Simulation summary

compound & symmetry & method & bulk modulus B [GPa] \\
\hline
Sc3ZnAl2 & P4/mmm & MACE-MPA-0 (machine-learned potential) & 74 \\
CsRbNa2S2 & P4mm & PET-OMAD-S+D3(BJ) (machine-learned potential) & 27 \\